First-principles data

Compound; Case; Theory; Remark; Result
Al-for-Ti substitution in a monoclinic HfO2(010) stack with TiN(001) electrodes on both sides and 7.5 extra O per nm²; in the electrode's outer plane at interface 1, at a site bonded to 5 N + 1 O, 9.4×10¹³ per cm²; LAK; "one site in one model; not checked against measurements"; E_form at the electrode's E_F, chemical potentials from fcc Al and hcp Ti 1.55 eV
oxygen vacancy in a metal-insulator-metal structure with amorphous ZrO2 and Pt(111) electrodes; 3.9 Å from the electrode's outer plane at interface 1, in the amorphous ZrO2, at a site bonded to 3 Zr, 9.9×10¹³ per cm²; r2SCAN; "one site in one model; includes another atom's leaving its site; includes a wider rearrangement of the stack; not checked against measurements"; "defect formation energy for electrons exchanged with the electrode Fermi level, with respect to O2 molecules 2.31 eV; O scavenging energy, site to electrode interstitial (negative if favorable) 3.21 eV; segregation energy of this site's O to the nearer interface (negative = segregation favored) 0.79 eV"